First-principles data

wurtzite AlN (P63mc), B on Al's site next to Ca on Al's site, charge +1, spin 1, about C1 symmetry, nucleus: N with 3 Al at 1.88 to 1.95 Å and 1 Ca at 2.92 Å, with the most spin | DFT-HSE06 | net p spin on the atom (in its PAW sphere): 0.520 electrons
HZO (Pc, no. 7), Sc(Hf)–La(Hf) complex, polar orthorhombic phase, Hf and Zr in alternate (001) planes, charge -1, spin 1/2, about C1 symmetry, nucleus: O with 1 O at 2.08 Å, 1 Zr at 2.09 Å, 1 Sc at 2.10 Å and 1 La at 2.31 Å, with the most spin | DFT-HSE06 (remark: this charge is never the stable one) | net p spin on the atom (in its PAW sphere): 0.460 electrons